Calculated properties

* Cu3Nb2O8 (P-1): PBEsol+DMFT (remark: not the ground state) largest lasting moment of a d shell in the paramagnet 0.925 μB, largest instantaneous moment of a d shell 0.978 μB
* Ba5Nb4O15 (P-3m1), Cd substituting for Nb (3-fold site), 1 in 4: r2SCAN net spin moment of the cell 3 μB, largest spin moment on one atom 0.951 μB
* tetragonal GaSiTe4 (#82), Zn_Ga center, substitution level 1/8: PET-OMAD-S (machine-learned potential) substitution energy 0.43 eV
* TiPdZnAl (F-43m), (110) surface, 4.4 Å film: PET-OMAD-S (machine-learned potential) surface energy 1.56 J/m2
* orthorhombic CaSn3Se4 (#65), V_Sn⁰ center (site 2 of 2), 32 atoms per supercell, pure elements as reference: rev-vdW-DF2 (remark: doubtful: it includes the strain energy of another functional's geometry) formation energy 1.40 eV
* Mg2RuGa3 (R-3m), Al substituting for Ga, 1 in 12: r2SCAN+D3(BJ) density of states within about 0.4 eV of the Fermi level 0.369 states/eV per atom
* orthorhombic Mg5AgZn2 (#69), V_Ag⁰ center, 32-site supercell: TM density of states within about 0.4 eV of the Fermi level 0.340 states/eV per atom
* monoclinic GaAl4PAs4 (#8), (010) slab, thickness t = 8.0 Å: HISS calculated band gap 2.18 eV
* tetragonal V4GaPb (#123): PBEsol reflectance at 589 nm 53.72 %, refractive index at 589 nm 4.302, refractive index at 193 nm 1.432, extinction coefficient at 193 nm 2.576
* tetragonal Pd6CuGa (#123), V_Pd⁰ center (site 1 of 2), 32-site supercell: HSE06 density of states within about 0.4 eV of the Fermi level 0.628 states/eV per atom
* orthorhombic Zn8S5Se3 (#25), Al_Zn center (site 4 of 5), substitution level 1/16: PET-OMat-S+D3(BJ) (machine-learned potential) substitution energy 0.21 eV
* MgV2ZrO6 (R3), neutral O vacancy (site 2 of 2), 40-atom cell: r2SCAN+rVV10 net spin moment of the cell 16 μB, largest spin moment on one atom 1.717 μB